{"compound": "ErV2Ga4", "space_group": "I4/mmm, no. 139", "method": "GGA-PBE", "bulk elastic modulus [GPa]": 115}
{"compound": "LuScPt2", "space_group": "Fm-3m, no. 225", "method": "r²SCAN", "bulk elastic modulus [GPa]": 141}
{"compound": "YCo3B2", "space_group": "P6/mmm, no. 191", "system": "spin-unpolarized", "method": "r²SCAN", "bulk elastic modulus [GPa]": 221}
{"compound": "Sc2Bi", "space_group": "P4/nmm, no. 129", "method": "r²SCAN", "bulk elastic modulus [GPa]": 68}